DFT results

CHF3 on fluorinated monoclinic HfO2(-111) with 18.3 F/nm², molecular adsorption, coverage 0.76 nm⁻² by r2SCAN+rVV10 (remark: the surface is metastable, as it has a lower form) -> d_min(F_ads-Hf_surf) 2.60 Å, largest change in carbon-fluorine bond length on adsorption 0.055 Å, largest change in carbon-hydrogen bond length on adsorption -0.002 Å